Compound & Symmetry & Method & Calculated smallest vertical gap minus fundamental gap at the TASK level [eV] \\
\hline
SnGeAs2 & R3m & TASK & 0.51 \\